{"formula": "monoclinic Al₂GaIn₂P₅", "sg": "Cm", "xc": "HSE06@PBE", "computed bandgap energy [eV]": 2.15}
{"formula": "2H-WTe₂", "sg": "P6₃/mmc", "case": "sheet, 1 monolayer", "xc": "SCAN", "mh* (harmonic average over directions) [m₀]": 0.386}
{"formula": "cubic Ge₇C", "sg": "P-43m", "xc": "PET-OMat-S (machine-learned potential)", "formation energy from the elements [eV/atom]": 0.29}
{"formula": "PtTe2", "sg": "P-3m1", "case": "neutral Pt interstitial, 27-atom cell, Te-rich", "xc": "optB88-vdW", "remark": "doubtful: it includes the strain energy of another functional's geometry", "formation energy E_f [eV]": 3.11}